ScAuAg (space group I4mm) by GGA-PBEsol (remark: without LO-TO splitting) => highest zone-center phonon frequency 224 cm-1
HfTiCrSi$_{2}$ (space group Cmmm) by HSE06 hybrid DFT => formation energy -0.48 eV/atom
magnesium metasilicate post-perovskite by HSE06 hybrid DFT => theoretical widest gap near the Fermi level 7.101 eV, theoretical gap between filled and empty levels 7.101 eV; vs experiment: MgSiO3 (enstatite, Pbca): band gap 8.8 eV (300 K, normal-incidence specular reflectance)
SrCu$_{2}$O$_{3}$ (space group Cmmm), F incorporated on the O sublattice (F$_\text{O}$) (3-fold site), dopant: F, 8.33% by HSE06 hybrid DFT => density of states within about 0.4 eV of the Fermi level 0.247 states/eV per atom
Mo$_{2}$STe$_{3}$ (space group P3m1), neutral Te vacancy (V$_\text{Te}$) (site 3 of 3), supercell of 24 atoms by GGA-PBEsol => theoretical gap between filled and empty levels 0.117 eV
Ca$_{4}$MgS$_{5}$ (space group Immm) by GGA-PBEsol => hole mass (harmonic mean over directions) 0.483 m_e, shear modulus (Hill average) 42.33 GPa, Young's modulus (Hill average) 104.0 GPa, Poisson's ratio (Hill average) 0.229, longitudinal speed of sound in a polycrystal 6.713 km/s, transverse speed of sound in a polycrystal 3.980 km/s
Li$_{2}$UN$_{2}$ (space group P$\bar{3}$m1) by r2SCAN meta-GGA => density of states within about 0.4 eV of the Fermi level 0.387 states/eV per atom, spin polarisation near the Fermi level 96.25 %, largest spin moment on one atom 1.970 μB
Cs$_{2}$NbBr$_{2}$I$_{4}$ (space group C2/m), (110) face, 20.4 Å thick film by GGA-PBEsol => density of states within about 0.2 eV of the Fermi level 1.051 states/eV per atom
Pu$_{4}$As$_{3}$P (space group Pm$\bar{3}$m) by HSE06 hybrid DFT => theoretical band gap 0.00 eV
RhPd5 (space group Cmmm), (010) surface, 17.4 Å film by GGA-PBEsol => density of states within about 0.2 eV of the Fermi level 2.044 states/eV per atom
NbRh (space group Pmma), (001) face, 4.8 Å thick film by r2SCAN meta-GGA => theoretical band gap 0.00 eV; vs experiment: bulk NbRh (L1_0, P4/mmm): band gap 0 eV (a metal, no gap)
Y4SbAsSe2 (space group P2/m) by r2SCAN+D3(BJ)-ATM+SOC => density of states within about 0.4 eV of the Fermi level 0.357 states/eV per atom
Y$_{5}$Ge$_{3}$O (space group P6$_{3}$/mcm), Lu incorporated on the Y sublattice (Lu$_\text{Y}$) (8-fold site), 1-in-20 replacement by r2SCAN+SOC (remark: doubtful: it includes the strain energy of another functional's geometry) => substitution energy 0.04 eV
Ba$_{8}$Sr$_{6}$Ir (space group R$\bar{3}$), neutral Sr vacancy (V$_\text{Sr}$), supercell of 30 atoms by rev-vdW-DF2 => density of states within about 0.4 eV of the Fermi level 1.326 states/eV per atom
calcium pyrotantalate (Ca$_{2}$Ta$_{2}$O$_{7}$) (space group Fd$\bar{3}$m), Se incorporated on the O sublattice (Se$_\text{O}$) (next to 2 Ta), 1-in-28 replacement by MS0 (remark: doubtful: it includes the strain energy of another functional's geometry) => substitution energy 6.11 eV
Na$_{2}$TlPO$_{4}$ (space group I$\bar{4}$2m) by HSE06 hybrid DFT => formation energy -2.00 eV/atom